crystal; symmetry; system; method; remark; result
polar Pca2₁ Hf₀.₅Zr₀.₅O₂ containing Ga on 6.25% of cation sites together with compensating O-site vacancies on 1.56% of O sites; -; (001) film, 0% biaxial strain, Hf₁₅Zr₁₅Ga₂O₆₃ SQS cell, homogeneous polarization switching with polar and spacer layers interchanged; DFT (LDA); "the same calculation in r2SCAN+rVV10 missed its lab check; real films switch at far lower fields"; "homogeneous-switching coercive field from the path's steepest slope, forward 7.6 MV/cm; intrinsic switching field from the maximum slope of the energy path, backward 5.6 MV/cm"
β-Ga2O3; C2/m; H on O's site, threefold (two tetrahedral Ga neighbors) O site, charge +1, no free-carrier scattering, 1e20 defects/cm³, axes b < c < a; HSE06 (partly with r²SCAN force constants) + T-matrix and Boltzmann transport; "the same calculation in r2SCAN missed its lab check on dopants that give free carriers; the defect's scattering is probably a little low"; "lattice thermal conductivity along the a axis at 300 K 11.4 W/m·K; κph (∥ b, T = 300 K) 18.0 W/m·K; lattice thermal conductivity perpendicular to the ab plane at 300 K 15.4 W/m·K"
aqueous conversion of [Mn(H2O)6]²⁺ (octahedral, sextet) to [Mn(H2O)5]²⁺ (trigonal bipyramidal, sextet); -; mass-balanced with liquid-phase water; r²SCAN-D4/SMD//B3LYP-D4 with no outer waters; not checked against measurements; Gibbs energy change under standard-state conditions at 25 °C 19.7 kJ/mol
isolated Ru atom dissolved interstitially in a-C:H (H atomic fraction 36%); -; charge state 0, averaged over the lowest-energy site in each cell; DFT-r2SCAN; "not checked against measurements; the glass is a bond-switching model; the glass settled further in some cells"; "solution energy with bulk ruthenium as the reference state 2.62 eV; E_sol vs. isolated Ru atom -3.65 eV"
amorphous In-Ga-Zn-O (In:Ga:Zn = 3:1:1); -; "In atom (bonded to 6 O; 2.78 Å from the defect) at interstitial H (charge -1; as H on metal; nearest metals In at 1.8 Å, Ga at 1.9 Å, In at 2.8 Å, In at 3.0 Å and In at 3.2 Å)"; DFT-r2SCAN; "such values missed their lab check, which had only other elements; a learned potential made the glass; usually not the lowest form at this charge"; "¹¹⁵In quadrupole coupling C_Q (eQV_zz/h) -255 MHz; electric field gradient asymmetry parameter 0.75"
the reaction AlH(Me-amd)* → AlH* + Me-amd* on Al/Ni-terminated NiAl(110); -; Me-amd: N,N'-dimethylacetamidinate; harmonic transition-state theory on r²SCAN+rVV10//rev-vdW-DF2; "the same calculation in rev-vdW-DF2 missed its lab check on barriers; the saddle has no imaginary mode on a rigid slab"; "log10 of the forward rate constant in s⁻¹ at 200 °C -5.4; log10 of the forward rate constant in s⁻¹ at 300 °C -2.8; log10 of the forward rate constant in s⁻¹ at 400 °C -0.9; log10 of the reverse rate constant in s⁻¹ at 300 °C, per site at unit coverages 5.6"
amorphous In-Ga-Zn-O (In:Ga:Zn = 10:1:1); -; O atom (neighbours In at 2.16 Å (which has 5 O), In at 2.18 Å (5 O), In at 2.29 Å (6 O), In at 2.32 Å (7 O)), non-defective cell, melt-quench realization 2; r²SCAN ΔSCF; "not checked against measurements; a learned potential made the glass"; XPS chemical shift ΔEb of the O 1s level relative to its mean in the defect-free film 0.37 eV
oxidation of the Si-Si bond in the silicon cluster model SiH(OH)₂-SiH₃ by H₂O₂ in aqueous solution; -; 1 M etchant, +3 explicit H2O, multi-step oxidation; LC-ωPBE-D3(BJ)/SMD//B3LYP-D4; this method missed its lab check; "complexation free energy at 25 °C (reactant complex minus separated reactants) 22.0 kJ/mol; Gibbs free energy of the first transition state (Si-O bond formation and 3 H transfers) relative to the separated reactants at 25 °C 77.5 kJ/mol; relative Gibbs energy of the intermediate adduct (25 °C, separated reactants taken as zero) 45.9 kJ/mol; ΔG‡ of TS2 measured from the separated reactants at 25 °C (Si–O formation with Si–Si and O–O scission and 2 H transfers) 120.4 kJ/mol; product-complex free energy at 25 °C, referenced to the free reactants -525.0 kJ/mol"
gas-phase silyl group transfer between WCl₅ and SiH₂Cl₂ producing W(SiHCl₂)Cl₄ and HCl; -; -; transition-state theory with Eckart tunneling on r²SCAN-D4//ωB97X-D3(BJ); "not checked against measurements; strong spin-orbit coupling is left out"; "log10 of the high-pressure-limit rate constant (cm³ molecule⁻¹ s⁻¹) at 100 °C -30.1; log10 of the high-pressure-limit rate constant (cm³ molecule⁻¹ s⁻¹) at 200 °C -26.8; log10 of the high-pressure-limit rate constant (cm³ molecule⁻¹ s⁻¹) at 300 °C -24.6; log10 of the high-pressure-limit rate constant (cm³ molecule⁻¹ s⁻¹) at 400 °C -23.1"
Ru(dmpd)2 adsorbed on Ru(10-15); -; dmpd: 2,4-dimethylpentadienyl; rev-vdW-DF2; "this method missed its lab check; some starts fell apart, so it may be short-lived"; "Ead (negative = bound) -4.69 eV; energy of formation from Ru(s), CH₄(g) and H₂(g) 9.35 eV"
OH-terminated a-WO₃ (4.1 OH/nm²) as a model for tungsten native oxide; -; reaction Ru(EtCp)2 → Ru(EtCp)* + EtCp* (Ru(EtCp)2 = bis(ethylcyclopentadienyl)ruthenium), cell footprint 1.46 nm², gas pressure set to 10 Pa; transition-state theory on HSE06-D3(BJ)//r²SCAN+rVV10; "r2SCAN+rVV10 missed its lab check on sticking probabilities; a higher saddle may lie on the way; one patch of a glass that a learned potential made; the saddle covers only part of the step; with estimated vibrations"; log10 of the first-order rate constant for reaction of the adsorbed species, in s⁻¹, at 250 °C -14.9
the gas-phase dissociative ionization e⁻ + SbHBr → SbH⁺ + Br + 2 e⁻; -; -; CCSD(T)//ωB97X-D3(BJ); not checked against measurements; Eth (thermochemical, 0 K) 11.15 eV
Si(100)-2×1 saturated with coadsorbed NH₂ and H (one pair per dimer, all NH₂ on one side of the row); -; reaction N-H* + SiH(NMe2)3 → N-SiH(NMe2)2* + HNMe2 (first ligand exchange), periodic cell with a 1.18 nm² cross section; rev-vdW-DF2//r²SCAN+rVV10; not checked against measurements; "binding energy of the reactant to the surface (negative if bound) -0.60 eV; energy of the separated products relative to the separated reactants -0.43 eV; energy of the separated products relative to the separated reactants for the best site identified -0.48 eV; E(adsorbed products before desorption) − E(separated reactants) -0.73 eV; ΔE_des (gaseous product) 0.29 eV"
monoclinic Hf₀.₅Zr₀.₅O₂ (P21/c) alloyed with La and Ta at 3.12% and 3.12% of the metal sites, respectively; -; no applied stress, one SQS realization with cell contents Hf₁₅Zr₁₅LaTaO₆₄; DFT-PBEsol; not checked against measurements; calculated bandgap energy (counting any defect levels) 3.6 eV
α-cristobalite SiO2(101) with 4.9 single silanols per nm²; -; "reaction La-O-H* + Hf(NMe2)4 → La-O-Hf(NMe2)3* + HNMe2 (next cycle's ligand exchange; following O-H* + LaCp3 → O-La(C5H5)2* + CpH and then O-La(C5H5)2* + H2O → O-La(C5H5)(OH)* + CpH and then O-La(C5H5)(OH)* + H2O → O-La(OH)2* + CpH; the grafted La is bonded to two O and two OH of the surface), 1.63 nm² cell"; transition-state theory on ωB97M-V//r²SCAN+rVV10; "r2SCAN+rVV10 missed its lab check on barriers; a barrierless path may exist; a lower path may exist; other bonds change too"; "log10 of the rate constant in s⁻¹ from the adsorbed state at 100 °C 2.0; log10 of the rate constant in s⁻¹ from the adsorbed state at 200 °C 4.3; log10 of the rate constant in s⁻¹ from the adsorbed state at 300 °C 5.7; log10 of the rate constant in s⁻¹ from the adsorbed state at 400 °C 6.7"
Si₂N₂O/Si(001) interface; -; Si dangling bond (backed by three Si, a centre of the Pb family) near the interface, 0.8 Å into the Si from interface 1, total charge +1, reaction: among the atoms of Si-H + H in a bond of the channel, a step that breaks Si-H and forms Si-Si and H-H; DFT-r2SCAN; "one path at one site in one model; a more direct path may be much lower; the same calculation in HSE06 missed its lab check"; energy of the transition state with respect to a lone neutral dangling bond, a free H₂ molecule and a hole at the Si VBM 0.96 eV